First-principles data

Compound	System	Functional	Remark	Initial-state O 1s binding-energy shift (relative to its element's mean in the defect-free film) [eV]	Initial-state O 1s binding-energy shift (relative to the same atom without the defect) [eV]
low-density amorphous InGaZnO4 (5.24 g/cm³)	O atom (bonded to 2 In and 2 Zn; 3.10 Å from the defect) at an O vacancy holding one H (charge +1; as H on metal; the missing O was bonded to 1 In, 1 Ga and 1 Zn; nearest metals In at 2.1 Å, Zn at 2.4 Å, Ga at 3.3 Å, In at 3.5 Å and Zn at 3.7 Å)	r2SCAN	not checked against measurements; a learned potential made the glass; includes a lasting rearrangement of the glass; without the cell's charged background, about 0.2 eV higher per unit of positive charge; with the core hole its sign may differ	0.16	-0.08